DFT results

Sc2ZrRu in Immm; r²SCAN; distance between the nearest scandium and ruthenium atoms 2.68 Å; distance between the nearest zirconium and ruthenium atoms 2.92 Å